{"formula": "N at the coincidence interface of Ir(111) with N-terminated wurtzite AlN(000-1)", "case": "most stable site, one solute atom per 0.77 nm², matched at 4:3 surface cells, rotated by 30°, AlN strained by 1% and 1%", "xc": "r2SCAN", "remark": "an idealized interface, with no sites tried inside the AlN", "smallest N-Ir spacing around the N solute [angstrom]": 1.89, "Bader charge of the nitrogen solute [e]": -0.81, "Voronoi cell volume of the N solute [Å³]": 12.1}